{"compound": "Ga2O3 with an amorphous structure", "system": "Ga atom (bonded to 5 O at 1.88 to 1.99 Å), sample 2, generated by quenching, no defect introduced", "method": "HSE06 on r2SCAN geometries", "remark": "such values missed their lab check; a learned potential made the glass", "gallium-71 quadrupolar coupling C_Q [MHz]": 7.0}
{"compound": "gas-phase reaction AlMe2(OMe) → AlMe2 + OMe", "method": "a collision-limit estimate on CCSD(T)//PBE0-D3(BJ)", "remark": "not checked against measurements", "upper bound on log10(k∞/s⁻¹) at 200 °C": -36.3, "upper bound on log10(k∞/s⁻¹) at 300 °C": -26.8, "upper bound on log10(k∞/s⁻¹) at 400 °C": -20.1}
{"compound": "Mo(CH2CHCH2)Cp(CO)2 adsorbed on Mo(110)", "method": "RPBE//rev-vdW-DF2", "remark": "the same calculation in rev-vdW-DF2 missed its lab check on binding energies", "adsorption Gibbs free energy ΔG_ads(T, p) at T = 200 °C and p = 10 Pa, harmonic approximation [eV]": -0.87, "adsorption Gibbs free energy ΔG_ads(T, p) at T = 300 °C and p = 10 Pa, harmonic approximation [eV]": -0.53, "adsorption Gibbs free energy ΔG_ads(T, p) at T = 400 °C and p = 10 Pa, harmonic approximation [eV]": -0.19}
{"compound": "gas-phase dissociative electron attachment e⁻ + WCl5(NEtMe) → WCl4(NEtMe)⁻ + Cl", "method": "ωB97M-V//ωB97X-D3(BJ)", "remark": "not checked against measurements; far from the other functionals", "thermodynamic threshold energy at 0 K [eV]": -1.00}
{"compound": "vacuum-separated ZrO2 (100) slab containing 6 cation planes and constructed from the non-centrosymmetric orthorhombic structure (space group Pca2_1)", "system": "polarization along c, H2O adsorbed on both sides, 3 per side per 26 Å² surface cell", "method": "r2SCAN+rVV10", "remark": "not checked against measurements; some molecules are loosely bound and turn easily; sensitive to the arrangement of H", "layer-averaged bond length for cation layer 1 (layer 1 at the face with the higher vacuum level) [Å]": 2.148, "layer-averaged bond length for cation layer 2 (layer 1 at the face with the higher vacuum level) [Å]": 2.149, "layer-averaged bond length for cation layer 3 (layer 1 at the face with the higher vacuum level) [Å]": 2.149, "layer-averaged bond length for cation layer 4 (layer 1 at the face with the higher vacuum level) [Å]": 2.149, "layer-averaged bond length for cation layer 5 (layer 1 at the face with the higher vacuum level) [Å]": 2.149, "layer-averaged bond length for cation layer 6 (layer 1 at the face with the higher vacuum level) [Å]": 2.149}
{"compound": "W(110) at a terrace loading of 5.3 Cl/nm²", "system": "etch step *WOCl + *Cl → WOCl2(g) (the W is an adatom, and takes Cl from the terrace), 1.13 nm² surface cell", "method": "RPBE//r2SCAN+rVV10", "remark": "not checked against measurements; the open-shell product is less sure", "reaction energy including product desorption [eV]": 3.42, "ΔE_des of the gaseous product [eV]": 2.96, "E_des (from the most stable adsorbed form found) [eV]": 3.39}
{"compound": "amorphous InGaZnO4", "system": "O atom (of a hydroxyl; neighbours Ga at 1.89 Å (which has 4 O), Ga at 1.92 Å (4 O); H at 1.003 Å; 1.0 Å from the defect) at interstitial H (charge -1; as a hydroxyl; nearest metals Ga at 2.3 Å, In at 2.4 Å, Ga at 2.4 Å, Ga at 2.6 Å and In at 3.0 Å)", "method": "DFT (r2SCAN)", "remark": "such values missed their lab check; a learned potential made the glass; metals trap two of the electrons, and in HSE06 such forms are almost never as stable as charge +1; includes a lasting rearrangement of the glass", "nuclear quadrupole coupling constant C_Q of ¹⁷O [MHz]": 5.11, "electric field gradient asymmetry parameter": 0.64}
{"compound": "polar o-Hf0.5Zr0.5O2 co-doped on the cation sublattice with Ga (3.12%) and Ta (3.12%)", "system": "relaxed lattice parameters and positions (zero stress), one Hf15Zr15GaTaO64 SQS, no configurational averaging", "method": "r2SCAN+rVV10", "remark": "not checked against measurements", "a-axis length [Å]": 5.249, "b-axis lattice parameter [Å]": 5.027, "unit-cell dimension along the c axis [Å]": 5.054}
{"compound": "gas-phase ion-pair formation e⁻ + SiMe3(CH2tBu) → SiMe2(CH2tBu)⁺ + CH3⁻ + e⁻", "method": "PBE0-D3(BJ)//ωB97X-D3(BJ)", "remark": "not checked against measurements", "thermodynamic threshold energy at 0 K [eV]": 9.71}
{"compound": "a-In–Ga–Zn–O with cation ratio In:Ga:Zn = 1:1:4", "system": "Ga atom (bonded to 4 O; 3.53 Å from the defect) at interstitial H (charge +1; as a hydroxyl; nearest metals Ga at 2.4 Å, Zn at 2.6 Å, In at 2.6 Å, Ga at 3.1 Å and Ga at 3.5 Å)", "method": "HSE06 on r2SCAN geometries", "remark": "such values missed their lab check; a learned potential made the glass", "gallium-71 quadrupolar coupling C_Q [MHz]": -16.5}
{"compound": "rutile cell of 8 TiO2 formula units with substitution of 2 Ta for Ti and 2 N for O", "system": "stress-free P1 phase, most stable arrangement tested, ideal rutile frame with a ≤ b, single-domain state at fixed strain and 0 K", "method": "DFT-LDA", "remark": "the same calculation in r2SCAN+rVV10 missed its lab check; undoped rutile TiO2 comes out much too soft", "average static dielectric constant": 137, "zero-frequency relative permittivity along a": 135, "static κ along the b axis": 140, "c-axis static dielectric constant": 136}
{"compound": "aqueous half-reaction [Sn(OH)2(H2O)4]²⁺ + 2 H⁺ + 2 e⁻ ⇌ [Sn(H2O)5]²⁺ + H2O", "method": "LC-ωPBE-D3(BJ)/SMD//B3LYP-D4 with no outer waters", "remark": "the same calculation in ωB97M-V/SMD missed its lab check; the method's mean absolute error on like measurements is 0.44 V", "standard reduction potential vs. SHE [V]": 0.39}
{"compound": "gaseous NiCl2(NHMe2)⁺", "system": "quartet, in loosely held pieces, cation of: dichloro(dimethylamine)nickel", "method": "ωB97X-D3(BJ)", "remark": "a ground state's spin is unsure", "zero-point vibrational energy [eV]": 2.555}
{"compound": "fragmentation of adsorbed TiF4 into adsorbed TiF3 and one fluorine adatom on the Si-terminated (111) face of C54 TiSi2 precovered with titanium at an areal density of 17.6 atoms/nm²", "system": "surface cell area 1.36 nm²", "method": "optB88-vdW//rev-vdW-DF2", "remark": "the same calculation in rev-vdW-DF2 missed its lab check on clean surfaces' barriers; the saddle has no imaginary mode on a rigid slab", "transition-state energy relative to the gas-phase reactant [eV]": -4.62}
{"compound": "amorphous WO3 with 4.1 OH per nm² (a model of tungsten's native oxide)", "system": "tricarbonyl(trimethylenemethane)ruthenium adsorbed on a full inhibitor layer of (dimethylamino)trimethylsilane (bound by SiMe3(NMe2) + H* → SiC3H9* + C2H7N; 2.7 per nm²), 1.46 nm² cell", "method": "transition-state theory on HSE06-D3(BJ)//r2SCAN+rVV10", "remark": "not checked against measurements; one patch of a glass that a learned potential made; with estimated vibrations", "common logarithm of k_des in s⁻¹ for the molecularly adsorbed species leaving intact at 150 °C": 12.8}
{"compound": "bare Ir(111)", "system": "Cl atom (bonded to Al, and to Ir of the surface) of intact adsorbed AlMeCl2, coverage 0.98 per nm²", "method": "RPBE ΔSCF on r2SCAN+rVV10 geometries", "remark": "its lab check passed, but had no case like this", "Cl 2p3/2 core-electron binding energy (CEBE) from EF on a scale anchored to one measured line [eV]": 198.56}
{"compound": "wurtzite Al0.67Sc0.33N with Y on 16.7% of the cation sites", "system": "(0001) film at +3% biaxial strain, one quasi-random Al24Sc16Y8N48 cell", "method": "r2SCAN+rVV10", "V/N_cation [Å3]": 25.38, "c/a lattice parameter ratio": 1.360, "mean dimensionless internal parameter, u": 0.4342, "mean of the two in-plane normal stresses (positive in tension) [GPa]": 5.6}
{"compound": "4H-SiC", "system": "(H_i + Cl_C) complex, 4H polytype, charge -1, C1 but nearly Cs symmetry, local vibrational mode: the highest of 3, mainly a stretch of Si-H", "method": "PBEsol at r2SCAN's lattice", "harmonic vibrational wavenumber [1/cm]": 2067}
{"compound": "bare CoSi2(111) slab whose topmost trilayer is Si–Co–Si", "system": "C atom (in CH3; bonded to 3 H, and to Si of the surface; one of 2 alike) of reacted AlMe3 (split into CH3Al (on Co and Si) and 2 × CH3 (on Si)), surface concentration Γ = 0.91 nm⁻²", "method": "r2SCAN+rVV10", "remark": "other products may be lower", "bond distance R(C–H) [Å]": 1.09, "C–Si bond length to the surface [Å]": 1.89, "vertical distance above the highest heavy atom of the adsorbate-free surface [Å]": 1.9}
{"compound": "reaction Ru(EtCp)2* → Ru(cyclo[C(CHCH3)CHCHCHCH])(EtCp)* + H* on Ru(0001) precovered with 5.0 H per nm²", "system": "surface cell area 1.59 nm²", "method": "harmonic transition-state theory on RPBE//rev-vdW-DF2", "remark": "the search may have missed a lower arrangement of the layer; may be too fast, as any rise to the separated fragments isn't counted; the reactant is unbound in this method, so this means little", "200 °C forward rate constant, log10(k/s⁻¹)": 5.4, "300 °C forward rate constant, log10(k/s⁻¹)": 6.7, "400 °C forward rate constant, log10(k/s⁻¹)": 7.7}
{"compound": "loss of CO⁺ from gaseous MnH(CO)2⁺ to leave neutral MnH(CO)", "method": "ωB97M-V//ωB97X-D3(BJ)", "remark": "not checked against measurements", "0 K dissociation energy [eV]": 8.20}
{"compound": "bare monoclinic HfO2(001)", "system": "ordered monolayer of the amine C4H11N (R-NH2 → RNH2*, R = butyl), 3.79 molecules per nm², 1 per cell", "method": "BEEF-vdW on rev-vdW-DF2 geometries", "remark": "not checked against measurements", "ΔE_rxn per molecule (vs uncoated surface + gas, negative if favourable) [eV]": -1.35}
{"compound": "Mo3Si", "space_group": "Pm-3n, #223", "system": "substrate-free layer, 0.78 nm thick, parallel to the (110) plane, 9 atomic planes, top and bottom surfaces terminated by silicon", "method": "DFT (r2SCAN)", "remark": "not checked against measurements", "formation energy per atom relative to the bulk compound at 0 K (chemical potential of excess atoms taken from silicon in the diamond structure) [eV per atom]": 0.395, "nominal-area surface energy γ (0 K, excess atoms at the chemical potential of bulk Si in the diamond structure) [J/m^2]": 1.68}
{"compound": "clean α-Al2O3(0001) surface", "system": "etch step *OH + *OH → *O + H2O(g) (H2O forming from OH and a neighbouring OH; once the site has reacted with 2 HF), 1.37 nm² surface cell", "method": "transition-state theory on RPBE//r2SCAN+rVV10", "remark": "not checked against measurements; the initial surface may have a lower form; the products lie above the transition state", "decimal logarithm of the rate constant for surmounting the barrier (s⁻¹) at T = 25 °C": -5.5, "decimal logarithm of the rate constant for surmounting the barrier (s⁻¹) at T = 250 °C": 2.8, "decimal logarithm of the rate constant for surmounting the barrier (s⁻¹) at T = 600 °C": 7.2}
{"compound": "Si(100)-(2×1), with one OH and one H on each dimer, and every OH on the same side of the row", "system": "O atom (in CH2O2; bonded to C, and to Si of the surface) of reacted HCOOH (inserted into a surface Si-Si bond), coverage 0.85 per nm²", "method": "PBEsol ΔSCF on r2SCAN+rVV10 geometries", "remark": "not checked against measurements; other products may be lower", "O 1s core-electron binding energy shift (ΔCEBE) relative to O bound to C in an isolated HCOOH molecule [eV]": -2.65}
{"compound": "3-atom Bi cluster on single-layer hexagonal BN", "system": "minimum-energy configuration found, non-reacted with the surface", "method": "rev-vdW-DF2", "remark": "the same calculation in r2SCAN+rVV10 missed its lab check", "cluster binding energy per atom vs. separated adatoms on the surface (positive = bound) [eV]": 1.71, "E_(N−1) + E1 − EN (adsorbed clusters and isolated adatom) [eV]": 2.22, "average binding energy per atom of the supported cluster, free-atom reference (positive = bound) [eV]": 1.89}
{"compound": "Ta", "space_group": "Im-3m, #229", "system": "unsupported nanowire of diameter 0.44 nm with its axis along [110], made, 4-atom repeat unit, axial transport at 300 K", "method": "DFT (r2SCAN)", "remark": "not checked against measurements; magnetic here, unlike the bulk, perhaps spuriously; another spin state competes", "ballistic conductance G with a rigid -0.2 eV shift of the Fermi level [G₀]": 2.03, "ballistic conductance G with a rigid -0.1 eV shift of the Fermi level [G₀]": 1.99, "ballistic conductance G with a rigid +0.1 eV shift of the Fermi level [G₀]": 2.31, "ballistic conductance G with a rigid +0.2 eV shift of the Fermi level [G₀]": 2.95}
{"compound": "clean Cu(111)", "system": "reaction imidazole → C3H3N2* + H* (by C-H scission), supercell area 0.88 nm², p_gas = 10 Pa", "method": "transition-state theory on r2SCAN+rVV10", "remark": "this method missed its lab check on sticking probabilities", "Arrhenius Ea of the reaction from the adsorbed state at 250 °C [eV]": 0.90, "log10 A (s⁻¹), reaction from the adsorbed state, 250 °C": 12.5, "log10 of the rate constant from the adsorbed state in s⁻¹ at 250 °C": 3.8, "lg(k_rev/s⁻¹), T = 250 °C": 3.3, "log10 of the reactive sticking probability at 250 °C": -3.9}
{"compound": "the gas-phase reaction MoO2Br2 + cyclo[NHSiH2NHSiH2] → MoO2(cyclo[NSiH2NHSiH2])Br + HBr", "system": "second reactant: a molecular model of a silazane ring of two Si; surface modeled: silicon nitride", "method": "ωB97X-D3(BJ)", "remark": "a structure keeps a stray imaginary mode", "ΔrS(298 K, 1 bar) [J/(mol K)]": -19.0, "ΔZPE_rxn [kJ mol⁻¹]": -10.4}
{"compound": "gaseous GaMe2(NCO)", "system": "name: (isocyanato)dimethylgallium", "method": "PBE0-D3(BJ)//ωB97X-D3(BJ)", "remark": "not checked against measurements", "vertical ionization energy [eV]": 9.63, "IE_ad [eV]": 9.23, "adiabatic electron affinity (EA_a) [eV]": 0.54, "vertical photodetachment energy of the anion [eV]": 1.56}
{"compound": "model SiOCH: methylated a-SiO2, 2.8 Si-CH3 nm⁻², 1.4 OH nm⁻²", "system": "reaction Si(nBu)(OH)3 → C4H11O3Si* + H* (by O-H scission, opening one of the surface's Si-O bonds; Si(nBu)(OH)3 = butyltrihydroxysilane), 1.45 nm² supercell", "method": "ωB97M-V//r2SCAN+rVV10", "remark": "not checked against measurements; one patch of a glass that a learned potential made; the slab may have a lower form", "reaction energy from the separated reactants to the adsorbed products [eV]": -1.56}
{"compound": "amorphous In-Ga-Zn oxide (In:Ga:Zn = 1:2:1)", "system": "O atom (neighbours Ga at 1.86 Å (which has 5 O), Zn at 1.91 Å (4 O), In at 2.06 Å (5 O); 2.53 Å from the defect) at an O vacancy (charge +2; the missing O was bonded to 1 In and 2 Ga; nearest metals In at 1.8 Å, Ga at 1.9 Å, Ga at 2.2 Å, Ga at 3.5 Å and Zn at 3.7 Å), 1 eV broadening, energy scale calibrated to ZnO's measured peak", "method": "r2SCAN with a full core hole", "remark": "such values missed their lab check; a learned potential made the glass; includes a lasting rearrangement of the glass", "rising-edge energy at 0.25 Mb in the O K-edge absorption spectrum [eV]": 531.54, "O K-edge absorption centroid position in the 528–548 eV window [eV]": 538.94, "position of the 1st of 5 absorption peaks at the O K edge [eV]": 534.6, "O K-edge absorption peak energy (2nd of 5 peaks) [eV]": 537.0, "energy of the 3rd of 5 peaks in the O K-edge XAS spectrum [eV]": 538.4, "energy of the 4th of 5 peaks in the oxygen K-edge X-ray absorption spectrum [eV]": 541.3}